Calculated properties

At the r2SCAN+rVV10 level, a surface Ni atom (bonded to 6 Al and 4 Ni, and to Al of the adsorbate; 0.2 Å below the adsorbate-free surface's top heavy atom) beside intact adsorbed AlMeCl2 on bare NiAl(110) (coverage 1.08 per nm²) shows a shortest bond length Ni-Al of 2.39 Å, a longest bond length Ni-Al of 2.51 Å, a shortest bond length Ni-Ni of 2.76 Å, a longest bond length Ni-Ni of 2.91 Å and a bond length Ni-Al (to the adsorbate) of 2.36 Å.